With DFT-PBEsol, we obtain for KFr₃Br₂Cl₂ (Cmmm) a formation energy per atom of -1.86 eV atom⁻¹.

With MS0, we obtain for WTi₂ZrN₂ (Amm2) (remark: doubtful: it includes the strain energy of another functional's geometry) a formation energy per atom of -0.99 eV atom⁻¹.

Calculations on Zn₃BeS₄ (P4̄3m) with PET-MAD-S 1.6 (machine-learned potential) yield a formation energy per atom of -1.07 eV atom⁻¹.

With SevenNet-0 (machine-learned potential), we obtain for InRh₂Mg (Cmcm) a formation energy per atom of -0.55 eV atom⁻¹.

Calculations on Nb3Al2C (P4132) with SOGGA yield a formation energy per atom of -0.52 eV atom⁻¹.

With AM05, we obtain for Zr₂TiHf₅O₂ (I4/mmm) (remark: doubtful: it includes the strain energy of another functional's geometry) a formation energy per atom of -1.09 eV atom⁻¹.

With LAK, we obtain for PbSnLi₄S₄Se₂ (Cm) a formation energy per atom of -0.97 eV atom⁻¹.

Calculations on Pd₆TiHf₂Mg₃ (Cmmm) with r²SCAN-L yield a formation energy per atom of -0.63 eV atom⁻¹.